DFT results

Ta2MoAlN2 in P4/nmm, neutral Ta vacancy (site 2 of 2), 48-atom cell, from the pure elements / r2SCAN+D3(BJ) (remark: doubtful) / formation energy: 0.13 eV
rhombohedral Ca2Pd3Ag in R-3m, neutral V_Ag, 24-atom supercell, elemental reference states / PET-OMat-S (machine-learned potential) / formation energy: 1.37 eV